According to r2SCAN with HSE06 band edges, a Sr-on-Y antisite defect in SrY2O4 (strontium yttrium oxide) (space group Fd-3m) (in the growth that favours it most) (remark: further charges may be stable) has an energy of formation for net charge +1 with the electron chemical potential at the VBM of 2.58 eV, an energy of formation for net charge 0 with the electron chemical potential at the VBM of 1.74 eV and an energy of formation for net charge -1 with the electron chemical potential at the VBM of 2.65 eV. At the r2SCAN level, a neutral missing Si atom in Y5Si2Bi (space group I4/mcm) (Si-rich) shows a ΔE_f without atomic relaxation of 2.91 eV and a net moment change of 1.6 μ_B. At the r2SCAN level, the (10-1) surface plane of Ba2Yb(BO3)2Cl (space group P2_1/m) (outermost layer Ba (out of BaO), subsurface O, O (out of BaO) and B, from the bulk band edges) shows an E_vac − E_CBM of 3.07 eV. At the r2SCAN with HSE06 band edges level, Co on Mg's site in Mg2GaPN4 (space group Pmn21) shows a 0–0 transition energy for electron capture starting from charge state +1 of 2.85 eV, a reorganization energy for electron capture by the q = +1 defect of 0.52 eV, a mean phonon energy E_ph for capture of an electron by the +1 charge state of 86 meV, a lower bound on the Huang–Rhys factor S for electron capture in charge state +1 of 6.0, a classical barrier for electron capture by multiphonon emission at a center of charge +1 of 2.64 eV and a PL band maximum ħω_max for radiative capture of a CBM electron in charge state +1 of 2.34 eV. At the r2SCAN level, the (01-12) surface plane of NaSr3TaO6 (sodium strontium tantalum oxide) (space group R-3c) (outermost layer half a layer of NaSr, subsurface O) shows a half the trace of the surface stress tensor (tensile positive) of 0.4 N/m. At the r2SCAN level, the (100) surface plane of Cu2UO2(PO4)2 (space group C2/m) (outermost layer half a layer of Cu, subsurface 2 O) shows a Δz of surface Cu (positive away from the slab center) of -1.27 Å. According to HSE06, the (100) surface plane of cubic Zn2Ti3O8 (outermost layer Zn, subsurface TiO4, from the bulk band edges) has an E_vac − E_CBM of 3.59 eV. According to r2SCAN, the (20-1) surface plane of Ag2CrO2(PO4) (space group C2/m) (outermost layer 2 Ag, subsurface O) has a local moment on the chromium atoms nearest the surface of 0.80 μ_B.